GW (G₀W₀@r2SCAN) gives orthorhombic ZrPbO3 (+2% (001) biaxial strain) a computed smallest direct gap of 3.753 eV. LDA predicts that Re2Se3Te [P3m1] (remark: doubtful: it includes the strain energy of another functional's geometry) has an energy of formation of -0.01 eV/atom. PET-OMat-S (machine-learned potential) predicts that SnAgGe2Te4 [#10] has a volume of 27.8 Å³/atom. r2SCAN predicts that ScV2B6 [P6/mmm] (P6/mmm order with 50% unlike pairs) has a density of states within about 0.4 eV of the Fermi level of 0.301 states/eV per atom. PBEsol gives ZnAs2 [#98] an energy of formation of -0.06 eV/atom. Experimentally, ZnAs2 (P21/c) has a formation enthalpy of -41.8 kJ/mol (single crystal, 298.15 K). MS-B86bl gives TiHfN2O [#107] a volume of 15.8 Å³/atom. PBEsol predicts that BaAl2ZrO6 [P21/c] (+1.2% biaxial strain in the (001) plane) has a mean electron mass of 0.46 m_e. PBEsol predicts that Mg4CdS2Se3 [#119] has a lowest optical phonon at the zone centre (negative if imaginary) of 41.40 cm⁻¹. RPA@r2SCAN predicts that AgTiHf [#123] has an energy relative to the I4mm structure of 2.59 meV/atom. HSE06+BSE predicts that SnMgP2O8 [#12] has a binding energy of the lowest direct exciton of 0.848 eV and a refractive index at 589 nm with excitons of 1.734. LDA predicts that ZnCu2O4 [#227] (remark: doubtful: it includes the strain energy of another functional's geometry) has an energy of formation of -0.91 eV/atom. optB86b-vdW+SOC gives HfTaFe4 [P-3m1] a computed band gap of 0.00 eV.